DFT results

Task: estimate the HSE06 result for Pca2_1 HfO2:Ca with 3.12% Ca on the cation sublattice and 1.56% compensating plus 1.56% uncompensated V_O on the O sublattice (stress-free, one quasi-random Hf31CaO62 cell) (remark: not checked against measurements).
Answer: Hill-averaged bulk modulus 212 GPa and Hill shear modulus, GH 109 GPa

Q: What does r2SCAN ΔSCF on r2SCAN+rVV10 geometries give for a surface F atom (bonded to Hf; 0.5 Å below the adsorbate-free surface's top heavy atom) beside intact adsorbed SiH3(NiPr2) on fluorinated monoclinic HfO2(-111) with a surface F density of 18.3 × 10¹⁴ cm⁻² (coverage 0.76 per nm²) (remark: its lab check passed, but had no case like this; the surface is metastable, as it has a lower form; a bond of the surface opens)?
A: The EB(F 1s) (adsorbate-free surface E_vac = 0, calibrated to one experimental line) is 691.15 eV.

Task: estimate the PBE0-D3(BJ)//ωB97X-D3(BJ) result for the gas-phase proton-transfer reaction InFI2 + HI → InI3 + HF.
Answer: enthalpy of reaction at 298 K -87.9 kJ mol⁻¹

Q: What does PBEsol on HSE06 geometries give for gold at an interstitial site in 4H-SiC (4H polytype, charge +2, spin 1/2, about Cs symmetry, nucleus: Si with 4 C at 1.84 to 1.89 Å, 1.84 Å from the atom with the most spin, mean of 2 alike)?
A: The Voronoi spin population of the atom is 0.010 electrons.

Q: What does HSE06 on r2SCAN+rVV10 geometries give for a bilayer of H-MoSeTe (Se-Mo-Te from the bottom) in AbA BcB stacking (sites lettered from the bottom, anions in capitals) (remark: not checked against measurements)?
A: The computed VBM–CBM gap is 1.08 eV.

Task: estimate the rev-vdW-DF2 result for the reaction MoCp2Cl2* → Mo(cyclo[CCHCHCHCH])CpCl2* + H* on Mo(110) precovered with 11.4 H per nm² (1.75 nm² cell) (remark: this method missed its lab check on clean surfaces' barriers; it binds differently on the clean surface).
Answer: transition-state destabilisation relative to the clean surface, both energies referenced to the gas (positive = less stable) 1.12 eV

Q: What does PBEsol give for InAs (F-43m) (under a constant hydrostatic pressure of 8 GPa, in tension along [111], other stresses relaxed, stress and strain counted from the hydrostatic state) (remark: not checked against measurements)?
A: The tensile σ_ideal (first true-stress peak) is 16.8 GPa and the engineering tensile strain at peak stress is 21.6 %.

Task: estimate the r2SCAN result for an O atom (bonded to 3 In; 3.99 Å from the defect) at an O vacancy (charge +2; the missing O was bonded to 3 In; nearest metals In at 2.0 Å, In at 2.3 Å, Zn at 3.3 Å, In at 3.3 Å and In at 3.6 Å) in amorphous In-Zn-O with In:Zn = 2:1 (remark: not checked against measurements; a learned potential made the glass; the structure isn't a minimum in HSE06; includes a lasting rearrangement of the glass; without the cell's charged background, about 0.2 eV higher per unit of positive charge; with the core hole its sign may differ).
Answer: initial-state O 1s binding energy relative to the average for oxygen in the defect-free film -0.41 eV and ΔEB(O 1s, initial state) with respect to the same site in the defect-free cell -0.23 eV

Q: What does ωB97M-V/C-PCM//B3LYP-D4 with no outer waters and a literature proton hydration energy give for the aqueous-phase reaction Ta(C2H3O2)2(OH)3 + H2O → TaO(C2H3O2)2(OH)2(H2O)⁻ + H⁺ (ligand, in any protonation state: acetate) (remark: the same calculation in ωB97M-V/SMD missed its lab check)?
A: The −log Ka at 25 °C is 4.3.

Task: estimate the r2SCAN result for an ordered substitutional alloy with Se occupying 1/16 of the Ru sites in Ru (P63/mmc) (neutral Ru15Se cell of symmetry Pm, in tension along [0001], other stresses relaxed) (remark: run without spin, though a magnetic state lies lower at the highest stress; the cell distorts with no load, and only one orientation of that was followed).
Answer: deformation energy ΔE at 1% strain in tension 1.7 meV atom⁻¹, deformation energy ΔE at 2.5% strain in tension 10.7 meV atom⁻¹, deformation energy ΔE at 5% strain in tension 41.5 meV atom⁻¹, deformation energy ΔE at 7.5% strain in tension 88.2 meV atom⁻¹, deformation energy ΔE at 8.8% strain in tension 115.8 meV atom⁻¹ and deformation energy ΔE at 10% strain in tension 144.9 meV atom⁻¹

Task: estimate the r2SCAN result for interstitial O paired with Ge substituting for Cu in Cu (Fm-3m) (108-site supercell, 4.02 Å apart, sharing 1 host neighbour, O beside 6 Cu) (remark: not checked against measurements).
Answer: binding energy Eb (positive values indicate an attractive interaction) -0.002 eV

Q: What does r2SCAN molecular dynamics give for one impact of a neutral 5 eV F atom on fluorine-terminated silicon (100) in the 2×1 reconstruction (one F at each end of every dimer) (incident along the normal, aimed at a point 0.1 Å from the highest Si atom, on a line that passes 0.59 Å from F 1.5 Å above the top and 0.10 Å from Si at the top, slab at 0 K) (remark: the total energy wasn't well conserved; one trajectory, not a mean)?
A: The kinetic energy of all atoms neither sputtered nor reflected at the end of the run (486 fs) is 3.51 eV, the ΔE_pot at end of run (486 fs) is -0.91 eV and the accumulated damping loss E_damp to the surrounding solid at the last time step (t = 486 fs) is 2.56 eV.